DFT results

r2SCAN-D4/SMD//B3LYP-D4 gives Si-O bond breaking by H₃PO₄(aq) in SiO₂ modeled as a Si(OH)₂F-OSiH₃ cluster (6 extra explicit H2O, [etchant] = 1 M, associative pathway) (remark: this method missed its lab check) a Gibbs free energy of activation ΔG‡ at 25 °C for the greatest climb from the reactants or any previously reached minimum of 55.9 kJ mol⁻¹ and a log10 k (Eyring, per bond, k in s⁻¹, 25 °C, 1 M etchant) of 3.0.
ωB97M-V/C-PCM//B3LYP-D4 gives H₃PO₄-assisted hydrolysis of the Ge–Ge bond in the germanium cluster model GeH(GeH₃)(OH)-GeH₃ in aqueous solution (3 extra explicit H2O, [etchant] = 1 M, direct, adduct-free alternative to the lowest pathway found) (remark: this method missed its lab check; the vibrations don't confirm a saddle; ωB97M-V's barriers for Ge and SiGe are far above those from measured etch rates) a Gibbs free energy of activation ΔG‡ at 25 °C for the greatest climb from the reactants or any previously reached minimum of 160.3 kJ mol⁻¹.
LC-ωPBE-D3(BJ)/SMD//B3LYP-D4 gives the aqueous cleavage of the Ge-Ge bond of Ge(OH)-Ge at a corner of a ten-atom cage cut from germanium and capped with H, as on a (111) face (a cluster model of germanium) by water (3 further explicit waters, in pure water, an alternative to the lowest path found, direct path with no adduct) (remark: this method missed its lab check; rough, as a constrained structure stands in for a saddle; ωB97M-V's barriers for Ge and SiGe are far above those from measured etch rates) a Gibbs free energy of activation ΔG‡ at 25 °C for the greatest climb from the reactants or any previously reached minimum of 163.2 kJ mol⁻¹.
LC-ωPBE-D3(BJ)/SMD//B3LYP-D4 gives the aqueous cleavage of the Y-O bond of Y(OH)F(H2O)-OY(OH)2(H2O) (a cluster model of Y2O3) by OH⁻ (3 further explicit waters, etchant at 1 mol/L, hydrolysis) (remark: this method missed its lab check; the metal has fewer neighbors than in many solids, so may react far more easily than its film; the metal may hold too few waters; ωB97M-V's barriers on metals are below measured ones; forms with a further bridge, which can be much lower, were left out) a Gibbs free energy of activation ΔG‡ at 25 °C for the greatest climb from the reactants or any previously reached minimum of 33.4 kJ mol⁻¹ and a log10 k (Eyring, per bond, k in s⁻¹, 25 °C, 1 M etchant) of 6.9.
LC-ωPBE-D3(BJ)/SMD//B3LYP-D4 gives the aqueous oxidation of the Si-Ge bond of Si(OH)3-Ge(GeH3)3 (a cluster model of SiGe) by HO2⁻ (3 further explicit waters, etchant at 1 mol/L, multistep oxidation) (remark: this method missed its lab check; a structure keeps a stray imaginary mode; ωB97M-V's barriers for Ge and SiGe are far above those from measured etch rates) a Gibbs free energy of activation ΔG‡ at 25 °C for the greatest climb from the reactants or any previously reached minimum of 48.7 kJ mol⁻¹ and a log10 k (Eyring, per bond, k in s⁻¹, 25 °C, 1 M etchant) of 4.3.
PBE0-D3(BJ)/SMD//B3LYP-D4 predicts that the attack of aqueous H₃PO₄ that severs the Zn–O bond of Zn(OH)(H₂O)₂–OGa(OH)₂(H₂O) (a molecular model of indium, gallium, zinc or tin oxides such as IGZO or ITO) (explicit solvation by 3 further H2O, 1 mol dm⁻³ etchant, mechanism in which the metal first coordinates the new ligand) (remark: this method missed its lab check; the metal has fewer neighbors than in many solids, so may react far more easily than its film; the metal may hold too few waters; ωB97M-V's barriers on metals are below measured ones; forms with a further bridge, which can be much lower, were left out) has a Gibbs free energy of activation ΔG‡ at 25 °C for the greatest climb from the reactants or any previously reached minimum of 16.5 kJ mol⁻¹ and a log10 k (Eyring, per bond, k in s⁻¹, 25 °C, 1 M etchant) of 9.9.
LC-ωPBE-D3(BJ)/SMD//B3LYP-D4 gives Si–C scission (cluster: Si(OH)₃-CH₃, model for: low-k OSG, etchant: aq. HF₂⁻) (associative path, 1 extra explicit water, 1 M etchant) (remark: this method missed its lab check; B3LYP-D4 and ωB97M-V disagree, so the saddle may be misplaced; with so few waters the barrier may be far off) a Gibbs free energy of activation ΔG‡ at 25 °C for the greatest climb from the reactants or any previously reached minimum of 159.1 kJ mol⁻¹ and a log10 k (Eyring, per bond, k in s⁻¹, 25 °C, 1 M etchant) of -15.1.
PBE0-D3(BJ)/SMD//B3LYP-D4 predicts that Hf–O bond cleavage in Hf(OH)₃-OHf(OH)₃ (a cluster model of HfO₂) by F⁻ in aqueous solution (explicit solvation by 2 further H2O, 1 mol dm⁻³ etchant, mechanism in which the metal first coordinates the new ligand) (remark: this method missed its lab check; the metal has fewer neighbors than in many solids, so may react far more easily than its film; the metal may hold too few waters; ωB97M-V's barriers on metals are below measured ones; forms with a further bridge, which can be much lower, were left out) has a Gibbs free energy of activation ΔG‡ at 25 °C for the greatest climb from the reactants or any previously reached minimum of 47.9 kJ mol⁻¹ and a log10 k (Eyring, per bond, k in s⁻¹, 25 °C, 1 M etchant) of 4.4.
LC-ωPBE-D3(BJ)/SMD//B3LYP-D4 predicts that the aqueous cleavage of the Si-H bond of Si-H at a corner of a ten-atom cage cut from silicon and capped with H, as on a (111) face (a cluster model of silicon) by NH2O⁻ (3 extra explicit H2O, [etchant] = 1 M, associative pathway) (remark: this method missed its lab check) has a Gibbs free energy of activation ΔG‡ at 25 °C for the greatest climb from the reactants or any previously reached minimum of 112.3 kJ mol⁻¹ and a log10 k (Eyring, per bond, k in s⁻¹, 25 °C, 1 M etchant) of -6.9.
PBE0-D3(BJ)/SMD//B3LYP-D4 gives Si-O bond breaking by acid hydrolysis (H₃O⁺, aqueous) in the Si(OSiH₃)(OH)₂-OSiH₃ cluster model of SiO₂ (2 extra explicit H2O, [etchant] = 1 M, associative pathway) (remark: this method missed its lab check; probably too high, as the hydronium must stay beside the bond) a Gibbs free energy of activation ΔG‡ at 25 °C for the greatest climb from the reactants or any previously reached minimum of 86.5 kJ mol⁻¹ and a log10 k (Eyring, per bond, k in s⁻¹, 25 °C, 1 M etchant) of -2.4.
PBE0-D3(BJ)/SMD//B3LYP-D4 gives Al-N bond breaking by HBr(aq) in AlN modeled as an Al(OH)₂(H₂O)-NH₂ cluster (microsolvated by 3 additional waters, 1 M etchant with its components preassociated, direct no-adduct channel other than the lowest identified) (remark: this method missed its lab check; the metal has fewer neighbors than in many solids, so may react far more easily than its film; the metal may hold too few waters; ωB97M-V's barriers on metals are below measured ones) a Gibbs free energy of activation ΔG‡ at 25 °C for the greatest climb from the reactants or any previously reached minimum of 56.9 kJ mol⁻¹.
r2SCAN-D4/SMD//B3LYP-D4 gives the aqueous cleavage of the Si-O bond of Si(CH3)(OH)2-OH (a cluster model of a low-k organosilicate) by OH⁻ (3 extra explicit H2O, [etchant] = 1 M, associative pathway) (remark: this method missed its lab check) a Gibbs free energy of activation ΔG‡ at 25 °C for the greatest climb from the reactants or any previously reached minimum of 50.9 kJ mol⁻¹ and a log10 k (Eyring, per bond, k in s⁻¹, 25 °C, 1 M etchant) of 3.9.